Calculated properties

## ZrPtS4 in P2/c, at 2 GPa
HSE06@PBE results
calculated Eg (direct): 1.266 eV

## HgMg2SeTe2 in P3m1, -1.2% biaxial strain in the (0001) plane
HSE06@PBE results
calculated Eg (direct): 1.175 eV

## Mg2SnGeO6 in R3, +1% uniaxial strain along [11-20]
HSE06@PBE results
calculated Eg (direct): 4.699 eV

## Hf2TiO6 in I4/mmm
r²SCAN results
calculated Eg (direct): 1.896 eV

## In3GaSe3S in P3m1, at 4 GPa
GW (G0W0@PBE) results
calculated Eg (direct): 1.423 eV

## PbZrO2Se in P4/mmm, at 12 GPa
PBE0 results
calculated Eg (direct): 2.024 eV

## Sc4In3N7 in R-3m, +2% biaxial strain in the (0001) plane
GGA-PBEsol results
calculated Eg (direct): 1.587 eV

## Li3SrAlTe4 in P-43m, -2% biaxial strain in the (001) plane
GGA-PBEsol results
calculated Eg (direct): 1.321 eV